orthorhombic ZnYCsTe3 (Cmcm), Hf on the Y site, 1 of 6 replaced by r2SCAN+D3(BJ) (remark: doubtful: it includes the strain energy of another functional's geometry) => substitutional energy 2.88 eV
RhGe4 (P3121), Al substituting for Ge (site 1 of 3), 1 in 24 by MACE-MPA-0 (machine-learned potential) => substitutional energy -0.57 eV
monoclinic SnC2O4 (tin(II) oxalate) (C2/c), Si on the C site, 1 of 12 replaced by r2SCAN+rVV10 (remark: doubtful) => substitutional energy -1.58 eV
monoclinic SnHgAg2Se2Te2 (C2), Au on the Ag site, 1 of 8 replaced by DFT (LDA) (remark: doubtful: it includes the strain energy of another functional's geometry) => substitutional energy 0.49 eV
tetragonal RhTa (P4/nmm), Hf on the Ta site, 1 of 16 replaced by DFT (r2SCAN) => substitutional energy -0.19 eV
monoclinic Cu3Si (tricopper silicide) (C2/m), Bi on the Si site, 1 of 8 replaced by hybrid DFT (HSE06) => substitutional energy 1.23 eV
NaAgF2 (R-3m), Hg substituting for Na, 1 in 7 by r2SCAN+D4 => substitutional energy 4.79 eV
monoclinic Pb5Se2Te3 (C2/m), Li on the Pb site (next to 6 Se), 1 of 15 replaced by DFT (LDA) (remark: doubtful: it includes the strain energy of another functional's geometry) => substitutional energy -0.44 eV
ZrCu4Al (F-43m), Si substituting for Al, 1 in 4 by SCAN+rVV10 (remark: doubtful: it includes the strain energy of another functional's geometry) => substitutional energy 1.24 eV
cubic InPd3 (Pm-3m), Be on the Pd site, 1 of 24 replaced by DFT (LDA) (remark: doubtful: it includes the strain energy of another functional's geometry) => substitutional energy -0.29 eV
monoclinic GaAgSTe (Cc), In on the Ga site, 1 of 8 replaced by hybrid DFT (HSE06) => substitutional energy 0.15 eV
HgSe (P42/mnm), In substituting for Hg, 1 in 16 by DFT (LDA) (remark: doubtful: it includes the strain energy of another functional's geometry) => substitutional energy -0.19 eV
Ti2Pt2NiCuAl2 (P-4m2), Ag substituting for Ni, 1 in 4 by DFT (r2SCAN) => substitutional energy 0.97 eV
tetragonal AuIrSr2C (P4/mmm), Ba on the Sr site, 1 of 12 replaced by MS0 (remark: doubtful: it includes the strain energy of another functional's geometry) => substitutional energy 0.17 eV
Pb2SeS (P4/nmm), Ag substituting for Pb (next to 1 S and 5 Se), 1 in 16 by hybrid DFT (HSE06) (remark: doubtful) => substitutional energy 1.46 eV
monoclinic Mn2CuGe2 (P2/c), Ga on the Ge site (6-fold site), 1 of 12 replaced by MACE-MPA-0 (machine-learned potential) => substitutional energy 0.04 eV